Computed values

[r2SCAN meta-GGA] triclinic La₂CoNiO₅ (P1̄, triclinic) (remark: doubtful: the cells may be in different spin or electronic states, so their differences needn't come from the stated change): alloy formation enthalpy from the C2/c parent compounds La₂Ni₂O₅ and La₂Co₂O₅ = -2.221 meV atom⁻¹